non-crystalline SiO₂ of normal mass density from a bond-switching simulation, one H2O molecule, energetically preferred site in one glass model, centered 2.67 Å from the nearest atom of the unperturbed network, closest approach H–O at 1.87 Å, guest at rest by r2SCAN+rVV10 (remark: the glass is a bond-switching model) -> highest harmonic frequency of the guest (host atoms fixed) 3790 1/cm, 2nd highest guest harmonic frequency in the frozen-host approximation 3680 1/cm, 3rd highest harmonic vibrational wavenumber of the guest in the rigid glass 1610 1/cm, 4th highest harmonic normal-mode frequency of the gas species with the glass network fixed 520 1/cm, 5th highest harmonic normal-mode frequency of the gas species with the glass network fixed 450 1/cm, 6th highest harmonic normal-mode frequency of the gas species with the glass network fixed 370 1/cm
methylated silica glass (SiCOH) with three Si atoms per methyl group (simulation cell Si₃₀C₁₀O₅₅H₃₀), one Kr atom, energetically preferred site in one glass model, centered 2.65 Å from the nearest atom of the unperturbed network, closest approach Kr–H at 2.87 Å, guest at rest by r2SCAN+rVV10 (remark: the glass is a bond-switching model) -> highest harmonic frequency of the guest (host atoms fixed) 50 1/cm, 2nd highest guest harmonic frequency in the frozen-host approximation 40 1/cm, 3rd highest harmonic vibrational wavenumber of the guest in the rigid glass 30 1/cm